Calculated properties

ZrGaS3Br (R-3) | r2SCAN+rVV10 | density 3.50 g/cm³ | energy above competing phases 99 meV/atom | cohesive energy 4.51 eV/atom
GeSi7 (P-43m) | r²SCAN | density 2.73 g/cm³ | energy above competing phases 4 meV/atom | cohesive energy 4.57 eV/atom
IrGe4 (P3121) | r²SCAN | density 9.11 g/cm³ | energy above competing phases 36 meV/atom | cohesive energy 4.64 eV/atom | states at Fermi level 0.23 per eV per atom
Ga3Ir4Ta (I4/mmm) | GGA-PBEsol | density 16.77 g/cm³ | energy above competing phases 75 meV/atom | states at Fermi level 0.12 per eV per atom
Ba2TeCl2 (I4/mmm) | r2SCAN+rVV10 | density 4.60 g/cm³ | energy above competing phases 133 meV/atom | cohesive energy 4.45 eV/atom
HfGa5ZnN7 (Cm) | r²SCAN | density 6.84 g/cm³ | energy above competing phases 74 meV/atom | cohesive energy 4.70 eV/atom
Ru8Tl7O28 (R-3m) | r²SCAN | density 8.42 g/cm³ | energy above competing phases 1 meV/atom | cohesive energy 4.38 eV/atom | states at Fermi level 0.32 per eV per atom
manganese monotelluride (F-43m) | r2SCAN+rVV10 | density 4.91 g/cm³ | energy above competing phases 29 meV/atom | cohesive energy 3.52 eV/atom [experimental value: MnTe (P63/mmc): cohesive energy 585 kJ/mol (heats of formation); MnTe (hexagonal, P63/mmc): density 6 g/cm³ (298 K)]